Simulation summary

When InB3P4 (P-43m) is calculated with LDA (remark: doubtful), the shear modulus (Hill average) is 78.75 GPa, the Young's modulus (Hill average) is 196.4 GPa, the elastic constant C11 is 219.0 GPa, the elastic constant C12 is 84.74 GPa, the elastic constant C44 is 87.62 GPa and the Poisson's ratio (Hill average) is 0.247.

When BaSrTi2O6 (Amm2, No. 38) is calculated with rigid-ion Morse (force field) (remark: doubtful), the shear modulus (Hill average) is 90.64 GPa, the Young's modulus (Hill average) is 229.9 GPa, the Poisson's ratio (Hill average) is 0.268, the longitudinal speed of sound in a polycrystal is 7.176 km/s, the transverse speed of sound in a polycrystal is 4.038 km/s and the elastic Debye temperature is 577.2 K.

We ran GGA-PBEsol on Zn2HgSeTe2 (I-4m2, No. 119) and found that its shear modulus (Hill average) is 20.60 GPa, its Young's modulus (Hill average) is 54.49 GPa, its elastic constant C11 is 83.95 GPa, its elastic constant C12 is 27.22 GPa and its elastic constant C13 is 42.65 GPa.

When IrSi (P2_13, No. 198) is calculated with MACE-MPA-0 (machine-learned potential), the shear modulus (Hill average) is 116.6 GPa, the Young's modulus (Hill average) is 307.9 GPa, the elastic constant C11 is 429.0 GPa, the elastic constant C12 is 213.6 GPa, the elastic constant C44 is 122.9 GPa and the Poisson's ratio (Hill average) is 0.320.

When Eu2STe (P4/mmm, No. 123) is calculated with PET-OMat-S (machine-learned potential), the shear modulus (Hill average) is 27.87 GPa, the Young's modulus (Hill average) is 68.06 GPa, the elastic constant C11 is 76.43 GPa, the elastic constant C12 is 36.24 GPa, the elastic constant C13 is 9.21 GPa and the elastic constant C33 is 103.8 GPa.

We ran PET-OMat-S (machine-learned potential) on HfNbN2 (P-6m2, No. 187) and found that its shear modulus (Hill average) is 180.4 GPa, its Young's modulus (Hill average) is 444.6 GPa, its elastic constant C11 is 506.4 GPa, its elastic constant C12 is 146.1 GPa, its elastic constant C13 is 134.2 GPa and its elastic constant C33 is 662.6 GPa.

We ran MACE-MPA-0+D3(BJ) (machine-learned potential) on Mg2GaAl3O8 (Cm, No. 8) and found that its shear modulus (Hill average) is 60.77 GPa and its Young's modulus (Hill average) is 163.6 GPa.

When W2V5N7 (P-6m2, No. 187) is calculated with PET-OMat-S (machine-learned potential), the shear modulus (Hill average) is 223.4 GPa, the Young's modulus (Hill average) is 551.6 GPa, the elastic constant C11 is 645.9 GPa, the elastic constant C12 is 180.5 GPa, the elastic constant C13 is 170.8 GPa and the elastic constant C33 is 790.1 GPa.

We ran PET-OMat-S (machine-learned potential) on TaMnGa2 (Cmmm) and found that its shear modulus (Hill average) is 48.81 GPa, its Young's modulus (Hill average) is 129.2 GPa, its Poisson's ratio (Hill average) is 0.323, its longitudinal speed of sound in a polycrystal is 4.317 km/s, its transverse speed of sound in a polycrystal is 2.207 km/s and its elastic Debye temperature is 294.9 K.

When AlTaC2 (P4/mmm, No. 123) is calculated with MACE-MPA-0 (machine-learned potential), the shear modulus (Hill average) is 118.0 GPa, the Young's modulus (Hill average) is 300.4 GPa, the elastic constant C11 is 409.5 GPa, the elastic constant C12 is 129.6 GPa, the elastic constant C13 is 127.5 GPa and the elastic constant C33 is 400.3 GPa.

We ran MACE-MPA-0+D3(BJ) (machine-learned potential) on MgZn4O5 (C2/m, No. 12) and found that its shear modulus (Hill average) is 77.68 GPa, its Young's modulus (Hill average) is 204.4 GPa, its Poisson's ratio (Hill average) is 0.316, its longitudinal speed of sound in a polycrystal is 6.833 km/s, its transverse speed of sound in a polycrystal is 3.547 km/s and its elastic Debye temperature is 551.6 K.

When Ru2Pd2Si3Ge (Pm, No. 6) is calculated with PET-OMat-S (machine-learned potential), the shear modulus (Hill average) is 86.15 GPa, the Young's modulus (Hill average) is 222.1 GPa, the Poisson's ratio (Hill average) is 0.289, the longitudinal speed of sound in a polycrystal is 5.970 km/s, the transverse speed of sound in a polycrystal is 3.251 km/s and the elastic Debye temperature is 442.1 K.